Computed values

Crystal, Space group, System, Functional, Remark, Result, expt.
B4SbP3, P-43m, -, PET-OMat-S (machine-learned potential), -, volume 13.2 Å^3/atom, -
CaPbRu₂O₆, "Imm2, No. 44", -, PBE, -, calculated density 7.435 g/cc; average distance from each atom to its closest neighbor 2.087 Å; unit-cell parameter a 5.547 Å; lattice constant b 7.812 Å; cell parameter along the c axis 5.623 Å; mean distance d_avg of the 5 nearest atoms from the Ca site 2.407 Å, -
Ga2TeSe, -, "sheet, +0.5% biaxial strain in its plane", PBE, -, average distance from each atom to its closest neighbor 2.544 Å; vertical distance between the top and bottom atoms 4.904 Å; minimum first-shell distance around Ga 2.476 Å; longest Ga–X distance (X = first-shell neighbor) 2.666 Å, -
YInN₂, "P4/nmm, No. 129", -, PET-OMAD-S (machine-learned potential), -, G_VRH 102.8 GPa; Hill Young's modulus EH 253.9 GPa; elastic tensor component C11 280.8 GPa; elastic tensor component C12 67.84 GPa; elastic tensor component C13 110.4 GPa; elastic tensor component C33 310.0 GPa, -
MgZn₆O₇, "C2/m, No. 12", -, PBE, doubtful: it includes the strain energy of another functional's geometry, formation energy from the elements -1.46 eV per atom, -
TaMo, "Pm3̄m, No. 221", -, vdW-DF-cx, -, volume 16.5 Å^3/atom, -
ZrNb₃C₄, "R3̄m, No. 166", -, PBE, -, volume 11.7 Å^3/atom, -
Ag, Im-3m, -, PBE, -, calculated density 9.944 g/cc; average distance from each atom to its closest neighbor 2.860 Å; unit-cell parameter a 3.303 Å; mean distance d_avg of the 8 nearest atoms from the Ag site 2.860 Å, "Ag (Fm-3m): density = 10490 kg/m³, or 10.49 g/cm³ (>99% pure)"